{"compound": "amorphous multicomponent oxide with In, Ga and Zn cations in a mole ratio of 3:1:2", "system": "O atom (bonded to 2 In and 2 Zn; 3.90 Å from the defect) at interstitial H (charge -1; as H on metal; nearest metals In at 1.8 Å, Zn at 2.0 Å, Ga at 2.7 Å, In at 2.8 Å and Zn at 2.9 Å)", "method": "r²SCAN", "remark": "not checked against measurements; a learned potential made the glass; usually not the lowest form at this charge; includes a lasting rearrangement of the glass; without the cell's charged background, about 0.2 eV higher per unit of positive charge; with the core hole its sign may differ", "initial-state O 1s binding-energy shift (relative to its element's mean in the defect-free film) [eV]": -0.10, "initial-state O 1s binding-energy shift (relative to the same atom without the defect) [eV]": -0.07}
{"compound": "diamond-cubic germanium", "system": "(B_Ge + S_Ge) complex, at the measured lattice, charge 0, spin 1/2, about Cs symmetry, nucleus: Ge with 3 Ge at 2.42 to 2.43 Å, with the most spin", "method": "DD-PBE0 on HSE06 geometries", "net spin on the atom (in its Voronoi cell) [electrons]": 0.404}
{"compound": "rutile germanium dioxide", "space_group": "P42/mnm", "system": "Pt_i center", "method": "r²SCAN", "remark": "the spin is unsure; a lower state may be missing", "local moment on the Pt atom (charge +1, in its PAW sphere) [μB]": 0.60}
{"compound": "reaction of W(OH)3Br2 with H2O to form W(OH)4Br and HBr in the gas phase", "method": "transition-state theory with Eckart tunneling on PW6B95-D3(BJ)//ωB97X-D3(BJ)", "remark": "the same calculation in ωB97M-V missed its lab check on rates; strong spin-orbit coupling is left out", "log10 of the rate constant in cm³ molecule⁻¹ s⁻¹ (100 °C, high-pressure limit)": -14.5, "log10 of the rate constant in cm³ molecule⁻¹ s⁻¹ (200 °C, high-pressure limit)": -14.5, "log10 of the rate constant in cm³ molecule⁻¹ s⁻¹ (300 °C, high-pressure limit)": -14.4, "log10 of the rate constant in cm³ molecule⁻¹ s⁻¹ (400 °C, high-pressure limit)": -14.4}
{"compound": "wurtzite aluminum nitride", "system": "(N_i + N_i) complex, charge +1, spin 1/2, about C1 symmetry, nucleus: N with 2 N at 1.34 to 1.40 Å and 2 Al at 1.81 to 2.28 Å, part of the defect and with the most spin", "method": "PBEsol on HSE06 geometries", "isotropic ¹⁴N hyperfine coupling a [MHz]": 10.9, "axial ¹⁴N hyperfine coupling b (A∥ = a + 2b) [MHz]": 22.8, "quadrupole coupling eQVzz/h of ¹⁴N [MHz]": 4.11, "net spin on the atom (in its Voronoi cell) [electrons]": 0.386}
{"compound": "amorphous multicomponent oxide with In, Ga and Zn cations in a mole ratio of 2:1:1", "system": "In atom (neighbours O at 2.15, 2.15, 2.16, 2.27 and 2.32 Å; nearest metal Ga at 3.07 Å; 2.19 Å from the defect) with the most spin in its sphere at an O vacancy with one H 2.0 Å away (charge 0; as H on metal; the missing O was bonded to 2 In and 2 Zn; the metals nearest to the vacant site are In at 2.1 Å, In at 2.2 Å, Zn at 2.2 Å, Zn at 2.4 Å and Zn at 3.4 Å)", "method": "HSE06 on r2SCAN geometries", "remark": "a learned potential made the glass; it may ionize in a larger cell; this form is never the stable one in HSE06", "net s spin on the atom (in its PAW sphere) [electrons]": 0.082, "net p spin on the atom (in its PAW sphere) [electrons]": 0.036, "net d spin on the atom (in its PAW sphere) [electrons]": 0.009}
{"compound": "tungsten carbide", "space_group": "P-6m2", "system": "free-standing 1.28 nm thick (0001) film, 9 atomic layers, W-terminated on both sides, ordered O adlayer of 6.8 atoms/nm² on the top surface", "method": "PBEsol + non-self-consistent spin-orbit coupling on rescaled r2SCAN geometries", "density of states at the Fermi level (per atom of the conductor) [states/(eV atom)]": 0.185}
{"compound": "bare TaN(100) in the cubic structure following fluorine adsorption, 7.8 × 10¹⁴ cm⁻² F added", "system": "removal of one surface atom as NF3(g), 0.77 nm² supercell", "method": "RPBE//r2SCAN+rVV10", "remark": "not checked against measurements; an upper bound; r2SCAN+rVV10's magnetism here may be an artefact; the starting surface has a lower form", "removal energy (at the easiest site found, with any ligands taken from the surface) [eV]": 12.30}
{"compound": "bare (110)-oriented tantalum surface", "system": "surface Ta atom (bonded to 10 Ta, and to Cl of the adsorbate; level with the adsorbate-free surface's top heavy atom; one of 4 alike) beside reacted SiH2Cl2 (split into SiH (on Ta), H (on Ta) and 2 × Cl (on Ta)), surface coverage 0.81 nm⁻²", "method": "r2SCAN ΔSCF on r2SCAN+rVV10 geometries", "remark": "its lab check passed, but had no case like this; other products may be lower", "core-level Ta 4f7/2 binding energy (from the Fermi level, calibrated to one measured line) [eV]": 22.03, "core-level Ta 4f7/2 binding-energy shift (relative to the substrate's own line) [eV]": 0.47, "initial-state part of the Ta 4f7/2 shift (relative to the substrate's own line) [eV]": 0.57, "final-state (screening) part of the Ta 4f7/2 shift (relative to the substrate's own line) [eV]": -0.10}
{"compound": "NO on chlorinated rutile TiO2(110) (2.6 terminal Cl and 2.6 bridging Cl per nm²)", "system": "adsorbed as the whole molecule, 0.87 per square nanometre", "method": "RPBE-D3//r2SCAN+rVV10", "remark": "not checked against measurements; depends on the slab's thickness", "adsorption energy (negative if bound) [eV]": -0.34}
{"compound": "(01-12) surface of α-AlF3 at its hexacoordinate site", "system": "reaction Al(NMe2)2* + F* + HNMe2(g) → Al(NMe2)3* + HF(g) at a top Al atom (originally bonded to 6 F), 1.92 nm² supercell", "method": "RPBE//r2SCAN+rVV10", "remark": "not checked against measurements; a state may be metastable", "reaction energy of the ligand's uptake [eV]": 0.70}
{"compound": "Ti atom inserted into amorphous SiO2", "system": "+3 charge state, Fermi level at the middle of the gap, averaged over supercells using the most stable site in each", "method": "DD-PBE0 on r2SCAN geometries", "remark": "not checked against measurements; a learned potential made the glass", "solution energy (against a free Ti atom) [eV]": -2.32}
{"compound": "post-reaction complex of the ligand exchange MoCl4 + Al(C2H5)3 → Mo(C2H5)Cl3 + Al(C2H5)2Cl in the gas phase", "system": "S = 1", "method": "ωB97X-D3(BJ)", "Al-Cl distance (bond that the reaction forms) [Å]": 2.27, "Al-Cl Mayer bond order (bond that the reaction forms)": 0.64}
{"compound": "fluorinated wurtzite ZnO(10-10) with 11.9 F per nm²", "system": "surface Zn atom (bonded to 2 F and O, and to F of the adsorbate; 1.1 Å below the adsorbate-free surface's top heavy atom) beside reacted WF6 (split into F5W (on O and Zn) and F (on Zn)), surface coverage 0.75 nm⁻²", "method": "r2SCAN ΔSCF on r2SCAN+rVV10 geometries", "remark": "its lab check passed, but had no case like this; the surface is metastable, as it has a lower form; other products may be lower", "core-level Zn 2p3/2 binding-energy shift (relative to the substrate's own line) [eV]": 0.42, "initial-state part of the Zn 2p3/2 shift (relative to the substrate's own line) [eV]": -0.48, "final-state (screening) part of the Zn 2p3/2 shift (relative to the substrate's own line) [eV]": 0.90}
{"compound": "β-Si3N4(0001) functionalized with NH2 at 6.0/nm² and NH at 6.0/nm²", "system": "band of the torsion of CH3 bonded to C (mixed with the rock of CH3 bonded to C; skeletal bend at Ru bonded to six C and N; one mode per cell) at the reacting site after the step Ru(dmbd)(CO)3 → Ru(dmbd)(CO)2* + CO (dmbd = 2,3-dimethylbutadiene), 1.5 nm² surface cell", "method": "rev-vdW-DF2", "remark": "such values missed their lab check in r2SCAN+rVV10; the product may have lower forms", "harmonic wavenumber [cm-1]": 317}
{"compound": "amorphous InGaZnO4 of low density (5.53 g/cm³)", "system": "O atom (bonded to 1 In, 1 Ga and 1 Zn; 3.70 Å from the defect) at an O vacancy holding one H (charge -1; as H on metal; the missing O was bonded to 3 In and 1 Zn; nearest metals Zn at 2.1 Å, In at 2.3 Å, In at 2.5 Å, In at 2.5 Å and In at 2.8 Å)", "method": "r²SCAN", "remark": "such values missed their lab check; a learned potential made the glass; it may ionize in a larger cell; metals trap two of the electrons, and in HSE06 such forms are almost never as stable as charge +1", "quadrupole coupling C_Q of ¹⁷O [MHz]": 5.43, "field-gradient asymmetry η": 0.48}
{"compound": "diffusion of fluorine along the Σ5 (210)[001] symmetrical tilt grain boundary in body-centered cubic molybdenum", "method": "r²SCAN", "remark": "this method missed its lab check", "segregation energy from its most stable site in bulk Mo (negative if bound) [eV]": -2.68}
{"compound": "AlSb (space group F-43m) doped with Sn to 1.1×10²¹ cm⁻³ (6.25% substitution of Al)", "system": "periodically repeated neutral impurity, at the pure host's r2SCAN+rVV10 lattice constants, SOC not included", "method": "HSE06 on r2SCAN geometries", "remark": "not checked against measurements; its carriers are neither clearly free nor bound", "energy of the conduction valley at L relative to the band edge (undoped host) [eV]": 0.191, "energy of the conduction valley at Γ relative to the band edge (undoped host) [eV]": 0.524}
{"compound": "amorphous In-Ga-Zn oxide (In:Ga:Zn = 2:1:3)", "system": "O atom (bonded to 2 In and 1 Zn; 3.81 Å from the defect) at an O vacancy holding one H (charge +1; as H on metal; the missing O was bonded to 4 In; nearest metals In at 2.1 Å, In at 2.2 Å, In at 2.4 Å, In at 2.7 Å and Zn at 3.0 Å)", "method": "LAK on r2SCAN geometries", "remark": "such values missed their lab check; a learned potential made the glass", "quadrupole coupling C_Q of ¹⁷O [MHz]": 4.38}
{"compound": "a single Ru adatom on Au(111) under 3% of biaxial tension", "method": "GGA-PBEsol", "remark": "the same calculation in r2SCAN+rVV10 missed its lab check on metal adatoms; the adatom is metastable, as it's lower once it enters or rearranges the surface", "adsorption energy from the free atom (negative if bound) [eV]": -3.934}
{"compound": "α-cristobalite SiO2(101) with 4.9 Q³ silanols/nm²", "system": "surface O atom (bonded to Si, and to Sb of the adsorbate; 0.4 Å below the adsorbate-free surface's top heavy atom) beside the adsorbed product of the step O-Sb(OEt)2* + H → O-Sb(OEt)(OCHMe)* + H2 (earlier: Sb(OEt)3 binds at O-H and loses OEt as EtOH), surface coverage 0.61 nm⁻²", "method": "PBEsol ΔSCF on r2SCAN+rVV10 geometries", "remark": "its lab check passed, but had no case like this; the product may have lower forms; less sure, as electrons probably drifted into a level that the hole pulls down", "core-level O 1s binding energy (from the vacuum level of the adsorbate-free surface, calibrated to one measured line) [eV]": 537.10, "core-level O 1s binding-energy shift (relative to the substrate's own line) [eV]": -0.84}
{"compound": "4H-silicon carbide", "system": "(Ti_Si + V_C) complex, lowest-energy configuration for each charge state", "method": "HSE", "remark": "not checked against measurements", "change in formation energy at a hydrostatic volume change of -1.5% (charge +2, Fermi level at the valence band top) [meV]": 27, "change in formation energy at a hydrostatic volume change of +1.5% (charge +2, Fermi level at the valence band top) [meV]": -36, "change in formation energy at -2% biaxial strain in the (001) plane (charge +2, Fermi level at the valence band top) [meV]": 278, "change in formation energy at +2% biaxial strain in the (001) plane (charge +2, Fermi level at the valence band top) [meV]": -58, "change in formation energy at -1% strain under uniaxial stress along [100] in the most favourable orientation (charge +2, Fermi level at the valence band top) [meV]": 119, "change in formation energy at +1% strain under uniaxial stress along [100] in the most favourable orientation (charge +2, Fermi level at the valence band top) [meV]": 11}
{"compound": "amorphous multicomponent oxide with In, Ga and Zn cations in a mole ratio of 3:1:1", "system": "O atom (bonded to 3 In and 1 Zn at 1.99 to 2.21 Å), pristine structure from quench run 7", "method": "r²SCAN", "remark": "such values missed their lab check; a learned potential made the glass", "quadrupole coupling C_Q of ¹⁷O [MHz]": -1.68, "field-gradient asymmetry η": 0.44}
{"compound": "the reactant complex of the gas-phase abstraction Ga(C2H5)3 + O → Ga(CH3CH)(C2H5)2 + OH", "system": "triplet", "method": "ωB97M-V//ωB97X-D3(BJ)", "remark": "not checked against measurements", "enthalpy at 298 K relative to the separated reactants [kJ/mol]": -145.9}
{"compound": "complex formation step C2H3N3 + [Rh(H2O)6]³⁺ ⇌ [Rh(C2H3N3)(H2O)5]³⁺ + H2O in aqueous medium", "system": "ligand, in any protonation state: 1,2,4-triazole", "method": "PBE0-D3(BJ)/SMD//B3LYP-D4 with no outer waters", "remark": "the same calculation in ωB97M-V/SMD missed its lab check; the method's mean absolute error on like measurements is 10.0 log units", "log10 of the binding constant at 25 °C": 11.6}
{"compound": "step H2O* → OH* + H* on TMM-precovered Ru(0001) (2.9 TMM/nm²)", "system": "1.02 nm² cell, tmm: trimethylenemethane", "method": "RPBE//rev-vdW-DF2", "activation barrier from the adsorbed reactant [eV]": 1.20, "reverse activation barrier from the separately adsorbed products [eV]": 0.90, "energy of the transition state relative to the gas-phase reactant [eV]": 1.21}
{"compound": "hexagonal lanthanum oxide", "space_group": "P-3m1", "system": "(O_i + O_i) complex, charge -2, at a 6-fold site of O, C1 symmetry, local vibrational mode: the 3rd highest of 6", "method": "r²SCAN", "remark": "may lie within the host's longitudinal optical band", "share of the mode's kinetic energy (on an O 2.65 Å from the defect's O, the highest in share of 3 such)": 0.27, "share of the mode's kinetic energy (on an O 2.65 Å from the defect's O, the 2nd highest in share of 3 such)": 0.18, "share of the mode's kinetic energy (on the defect's O nearest to La)": 0.13, "share of the mode's kinetic energy (on an O 2.66 Å from the defect's O)": 0.12, "share of the mode's kinetic energy (on an O 2.65 Å from the defect's O, the 3rd highest in share of 3 such)": 0.05}
{"compound": "O vacancy at the 180° domain boundary on the (100) plane in polar Pca2₁ HfO2", "system": "same tetragonal distortion in both domains, no polar-layer offset, q = +1, defect at nonpolar parent coordinates (0.25, 0.75, 0.25), 3-coordinate O site, 51 Å² of DW per defect", "method": "LDA on r2SCAN+rVV10 geometries", "remark": "not checked against measurements; the wall slides freely from some places; the fixed cell favours places midway through a step; uncorrected for its images' field, which can attract the wall", "binding energy to the wall (positive if they attract) [eV]": 0.227}
{"compound": "an O vacancy with added NH near the interface of orthorhombic HfO2(100) on amorphous SiO2", "system": "0.7 Å into the orthorhombic HfO2 from interface 1", "method": "TASK", "remark": "one site in one model; a metastable level in HSE06; the passivant doesn't stay bonded at the defect; its depth differs with its charge; the same calculation in HSE06 missed its lab check", "transition level above valence band of orthorhombic HfO2 (+4/+3) [eV]": 1.95, "transition level above valence band of orthorhombic HfO2 (+3/+2) [eV]": 1.58, "transition level above valence band of orthorhombic HfO2 (+2/+1) [eV]": 1.74}
{"compound": "reaction of WCl3F2 with HF to form WCl2F3 and HCl in the gas phase", "method": "CCSD(T)//ωB97X-D3(BJ)", "remark": "the same calculation in ωB97M-V missed its lab check on transition metals' reaction enthalpies; strong spin-orbit coupling is left out", "reaction enthalpy at 298 K [kJ/mol]": -2.6}
{"compound": "Ta(NtBu)(NEt2)3 adsorbed on bare Ti(0001)", "system": "adsorbed as the whole molecule, 0.64 per square nanometre", "method": "r2SCAN+rVV10", "remark": "the slab's magnetism is unchecked; the slab's magnetism is probably much exaggerated; at best metastable, as a reacted form is lower in r2SCAN+rVV10", "largest change in C-N bond length on adsorption [Å]": 0.057}
{"compound": "amorphous Ga-Zn-O with Ga:Zn = 1:5", "system": "Zn atom (bonded to 4 O; 3.56 Å from the defect) at interstitial H (charge -1; as H on metal; nearest metals Zn at 1.6 Å, Zn at 1.7 Å, Zn at 2.7 Å, Zn at 2.9 Å and Zn at 3.0 Å)", "method": "HSE06 on r2SCAN geometries", "remark": "such values missed their lab check; a learned potential made the glass; usually not the lowest form at this charge; includes a lasting rearrangement of the glass; the sign means little, as η is near 1", "quadrupole coupling C_Q of ⁶⁷Zn [MHz]": -15.5}